DFT results

At the r²SCAN+rVV10 level, the barium magnesium copper antimonide Ba₃Mg₂Cu₂Sb₄ (space group P-3m1) shows a calculated Eg^dir of 0.91 eV and a calculated band gap including spin-orbit coupling of 0.25 eV.
According to HSE06, the actinium osmium oxide Ac₆OsO₁₂ (space group R-3) has a calculated Eg^dir of 1.54 eV.
According to HSE06, the rubidium europium bromide RbEu₂Br₅ (space group I4/mcm) has a calculated Eg^dir of 3.27 eV.
At the HSE06 level, Sr₆Bi₂PN (space group P2₁/c) shows a calculated Eg^dir of 1.06 eV, a calculated band gap including spin-orbit coupling of 0.76 eV and a calculated SOC-corrected minimum direct gap of 0.76 eV.
At the HSE06 level, AuAlTe2 (space group P1) shows a calculated Eg^dir of 1.78 eV, a calculated band gap including spin-orbit coupling of 1.56 eV and a calculated SOC-corrected minimum direct gap of 1.67 eV.
At the HSE06 level, YPtF7 (space group P21/c) shows a calculated Eg^dir of 4.65 eV, a calculated band gap including spin-orbit coupling of 4.47 eV and a calculated SOC-corrected minimum direct gap of 4.47 eV.
At the HSE06 level, PdSiS₃ (space group C2/m) shows a calculated Eg^dir of 2.63 eV and a calculated band gap including spin-orbit coupling of 2.32 eV.
According to HSE06, C4H2P2OCl4 (space group P-421m) has a calculated Eg^dir of 4.34 eV and a calculated band gap including spin-orbit coupling of 4.27 eV.
At the HSE06 level, C₁₀H₁₆O₄ (space group P-1) shows a calculated Eg^dir of 7.27 eV and a calculated band gap including spin-orbit coupling of 7.09 eV.
At the HSE06 level, Ni₃Pa(BO₃)₄ (space group C2) shows a calculated Eg^dir of 0.63 eV.
At the HSE06 level, SrGeS2 (space group Pm) shows a calculated Eg^dir of 1.41 eV and a calculated band gap including spin-orbit coupling of 1.39 eV.
At the HSE06 level, Cs2Fe2Br7 (space group Cm) shows a calculated Eg^dir of 2.12 eV.
According to HSE06, Fr2NpO4 (space group I4/mmm) has a calculated Eg^dir of 3.31 eV.
According to HSE06, the barium titanium niobium oxide Ba₃Ti₄Nb₄O₂₁ (space group C2/c) has a calculated Eg^dir of 3.55 eV and a calculated band gap including spin-orbit coupling of 3.55 eV.
At the HSE06 level, C₁₄H₁₃NO₆Zn (space group P-1) shows a calculated Eg^dir of 4.01 eV and a calculated band gap including spin-orbit coupling of 4.00 eV.
At the HSE06 level, the yttrium magnesium tin oxide Y₂MgSnO₆ (space group R3) shows a calculated Eg^dir of 5.55 eV, a calculated band gap including spin-orbit coupling of 5.43 eV and a calculated SOC-corrected minimum direct gap of 5.55 eV.